{"formula": "Li2PdH2 (lithium palladium hydride)", "sg": "#139", "xc": "DFT-HSE06", "ρ [g/cm3]": 4.14}
{"formula": "Bi2Zn5S8", "sg": "P-4m2", "xc": "r2SCAN+rVV10", "ρ [g/cm3]": 5.04, "ΔE vs. competing phases [meV per atom]": 75, "energy of cohesion [eV/atom]": 3.27}
{"formula": "CuSi2P2", "sg": "#141", "xc": "DFT-r2SCAN", "ρ [g/cm3]": 3.33, "ΔE vs. competing phases [meV per atom]": 72, "energy of cohesion [eV/atom]": 4.16, "N(EF) [per eV per atom]": 0.29}
{"formula": "La2Pt3Ge5", "sg": "Ibam", "xc": "DFT-r2SCAN", "ρ [g/cm3]": 10.38, "ΔE vs. competing phases [meV per atom]": -5, "energy of cohesion [eV/atom]": 5.36, "N(EF) [per eV per atom]": 0.31}
{"formula": "Zn2AlTaN4", "sg": "I-4", "xc": "DFT-r2SCAN", "ρ [g/cm3]": 6.85, "ΔE vs. competing phases [meV per atom]": 1, "energy of cohesion [eV/atom]": 5.13}
{"formula": "AcBi2O4Cl", "sg": "P4/mmm", "xc": "DFT-r2SCAN", "ρ [g/cm3]": 8.31, "ΔE vs. competing phases [meV per atom]": -3, "energy of cohesion [eV/atom]": 4.73}
{"formula": "NaCa4(BO3)3", "sg": "#6", "experiment": "NaCa4(BO3)3 (Ama2): density = 3.056 g/cm³ (polycrystal, X-ray density, powder X-ray diffraction)", "xc": "DFT-r2SCAN", "ρ [g/cm3]": 3.09, "ΔE vs. competing phases [meV per atom]": 3, "energy of cohesion [eV/atom]": 6.16}
{"formula": "CaCd2Sb2 (calcium cadmium antimonide)", "sg": "#164", "xc": "r2SCAN+rVV10", "ρ [g/cm3]": 5.94, "ΔE vs. competing phases [meV per atom]": -56, "energy of cohesion [eV/atom]": 2.67}
{"formula": "double perovskite LiBa2ReO6", "sg": "Fm-3m", "xc": "r2SCAN+rVV10", "ρ [g/cm3]": 7.10, "ΔE vs. competing phases [meV per atom]": -99, "energy of cohesion [eV/atom]": 5.77}
{"formula": "HfSb (hafnium antimonide)", "sg": "#194", "xc": "DFT-r2SCAN", "ρ [g/cm3]": 10.04, "ΔE vs. competing phases [meV per atom]": 31, "energy of cohesion [eV/atom]": 5.05, "N(EF) [per eV per atom]": 0.52}
{"formula": "Si2H2Te", "sg": "#11", "xc": "r2SCAN+rVV10", "ρ [g/cm3]": 2.97, "ΔE vs. competing phases [meV per atom]": 36, "energy of cohesion [eV/atom]": 3.35}
{"formula": "CaMgCdN2 (calcium magnesium cadmium nitride)", "sg": "#156", "xc": "DFT-r2SCAN", "ρ [g/cm3]": 4.74, "ΔE vs. competing phases [meV per atom]": 133, "energy of cohesion [eV/atom]": 3.44}